First-principles data

NiAl (Pm-3m), point defect Re_Al, rich limits set by the pure elements or spontaneous vacancies, ignoring other compounds / RPBE on r2SCAN geometries (remark: not checked against measurements) / solution energy of Re under Ni-rich conditions, relative to bulk Re: 1.27 eV / solution energy of Re under Al-rich conditions, relative to bulk Re: 2.31 eV
α-cristobalite SiO2(101) slab bearing 4.9 single silanols (≡Si-OH) per square nanometer of surface, band of the Si-O stretch of OH bonded to Si (mixed with the bend of OH bonded to Si; motion of the slab's own bonds; the higher in wavenumber of 2 such; 2 modes per cell) at the reacting site after the step O-SiMe3* + AlMe2(OiPr) → O-AlMe(OiPr)* + SiMe4 (earlier: SiMe3(NMe2) binds at O-H and loses NMe2 as HNMe2), 1.6 nm² cell / PBEsol (remark: not checked against measurements; the product may have lower forms; rough, from few k-points) / IIR per cell (in-plane, x + y): 130 km/mol